PBEsol run on Nb1 O5 Ta1 (Pmn21) finished: enthalpy of formation = -2.83 eV/atom
PBE run on CuAlTe2 (P3m1) (remark: doubtful) finished: arithmetic mean of the Voigt and Reuss shear moduli = 16.67 GPa, E_VRH = 44.37 GPa, elastic modulus C11 = 62.78 GPa, elastic modulus C12 = 36.18 GPa, elastic modulus C13 = 24.87 GPa, elastic modulus C33 = 99.29 GPa
PW91 run on N4 Si3, (0001)-oriented film, about 7 Å thick, with Sb for the outermost N finished: ionization potential (IP) = 5.26 eV
PBEsol run on TiNbB2 (Amm2), neutral B interstitial, 28-atom cell, from the pure elements finished: defect formation energy = 2.22 eV
r2SCAN run on Mg1 O8 W2 Zn1 (P2), Cl-for-O substitution (ClO) (site 3 of 4), 1 in 16 finished: calculated widest band gap in the vicinity of the Fermi level = 2.451 eV, calculated energy of the lowest unoccupied state relative to the highest occupied state = 0.939 eV
HSE06@PBE run on Mo2SeS3, sheet finished: calculated bandgap = 2.24 eV
PBEsol run on Hf6 S6 Se1 Te5, freestanding sheet finished: electron affinity χ = 4.99 eV
PBEsol run on hcp Cu (P63/mmc), Zn substituting for Cu, under -1.2% of biaxial strain in the (0001) plane, 4.17% Zn finished: lattice constant a = 2.501 Å
PBE run on Nb1 S8 Ta1 W2, Cl-for-S substitution (ClS) (next to 1 Nb, 1 Ta and 1 W) in a sheet, 1 in 24 finished: ΔE_sub = -0.42 eV
PBE run on Cu2 Ga1 Sr1 (R-3m) (remark: doubtful: it includes the strain energy of another functional's geometry) finished: enthalpy of formation = -0.25 eV/atom
GLLB-SC run on Hf1 S2 Se2 Zr1 (Cm), freestanding sheet, 3 layers finished: calculated smallest valence-to-conduction band gap at the same k-point = 1.178 eV
PBE0@PBE run on Cd3ZnS2Te2 (Cmm2) finished: calculated widest band gap in the vicinity of the Fermi level = 1.949 eV, calculated energy of the lowest unoccupied state relative to the highest occupied state = 1.949 eV
PBEsol run on K2Ag8Te3Se3 (Pmm2) finished: enthalpy of formation = -0.27 eV/atom
LAK run on Si5C3 (P-43m) finished: calculated energy of the lowest unoccupied state relative to the highest occupied state = 0.000 eV
r2SCAN+rVV10 run on Se1 Te7 W4 (Cm) (remark: doubtful: it includes the strain energy of another functional's geometry) finished: enthalpy of formation = -0.12 eV/atom
PBE+D4 run on Mg1 O1 (Fm-3m), (001) face, 8.5 Å film finished: electron affinity χ = 1.56 eV [observed: Mg1 O1 (Fm-3m): electron affinity 1 eV]
EAM (force field) run on Ni12 Pd1 Pt2 (C2/m) finished: polycrystalline shear wave velocity = 2.423 km s⁻¹, Debye characteristic temperature from elastic data = 356.5 K
PBE run on Bi1 Cl1 F2 (P4/mmm) (remark: doubtful: the cell and its end members may not have kept one structure) finished: energy relative to the composition-weighted average of BiF3 and BiCl3 in their Pm-3m forms = -1.085 meV/atom
PBE run on Ge2 Hf3 (P4/mbm) (remark: doubtful: it includes the strain energy of another functional's geometry) finished: enthalpy of formation = -0.68 eV/atom
LDA run on Cd3ZnS2Se2 (Cm), (010) surface, 8.3 Å film finished: calculated smallest valence-to-conduction band gap at the same k-point = 1.941 eV
HSE06 run on Al5P4As (R3m) finished: calculated widest band gap in the vicinity of the Fermi level = 2.015 eV, calculated energy of the lowest unoccupied state relative to the highest occupied state = 2.015 eV
PBEsol run on wurtzite BAs (P63mc), Sn substituting for As, under -2% of biaxial strain in the (0001) plane, 1 in 18 (remark: doubtful: it includes the strain energy of another functional's geometry) finished: ΔE_sub = 2.17 eV
rev-vdW-DF2 run on Hf3 N4 Zr1 (Pm-3m) finished: density of states within about 0.4 eV of the Fermi energy = 0.305 states/eV per atom
PBEsol run on Al1 In1 N3 Sc1 (P3m1) finished: enthalpy of formation = -0.98 eV/atom
MACE-MPA-0 (machine-learned potential) run on C2 Si1 Zr1 (P63mc), (10-10) face, 8.6 Å film finished: specific surface energy = 0.66 J m-2
PET-MAD-S 1.6 (machine-learned potential) run on C1 N2 Nb1 W2 (P-6m2), (11-20) face, 8.7 Å film finished: specific surface energy = 3.05 J m-2
MACE-MPA-0 (machine-learned potential) run on Ge1 N4 O2 Si3 (P1) finished: arithmetic mean of the Voigt and Reuss shear moduli = 79.86 GPa, E_VRH = 193.4 GPa, energy relative to the composition-weighted average of Si2N2O and Ge2N2O in their Cmc21 forms = 2.099 meV/atom, ν_VRH = 0.211, v_L (polycrystal) = 8.242 km s⁻¹, polycrystalline shear wave velocity = 4.989 km s⁻¹
PET-OMat-S+D3(BJ) (machine-learned potential) run on In5GaP6 (P3m1), neutral In interstitial, 36-atom cell, from the pure elements finished: defect formation energy = 2.23 eV
PBE run on S1 Ta1 Te3 W1 (Pm) (remark: doubtful: it relaxed to a cell whose proportions differ from the given one's by over 8%) finished: enthalpy of formation = -0.31 eV/atom
r2SCAN run on Si2CGe (P63mc), P substituting for C, 1 in 8 finished: density of states within about 0.4 eV of the Fermi energy = 0.167 states/eV per atom
PBE run on rock-salt ZrN (Fm-3m) finished: enthalpy of formation = -1.76 eV/atom [observed: formation enthalpy -365.3 kJ/mol (fcc metal lattice, 298 K)]
PBEsol run on N5 Sc3 Y2 (I4/mmm), (110) face, 4.7 Å film finished: calculated bandgap = 0.38 eV